DFT results

Q: What does r²SCAN give for ordered Zn-for-Cu substitution (1 per 16 Cu sites) in Cu [Fm-3m, cubic] (charge-neutral Cu15Zn supercell (Im-3m) under uniaxial tensile stress along [110])?
A: The lateral strain ε_lat normal to the plane containing the load axis and [001] at 8.8% longitudinal tensile strain is 2.1 % and the lateral strain ε_lat normal to the plane containing the load axis and [001] at 10% longitudinal tensile strain is 2.9 %.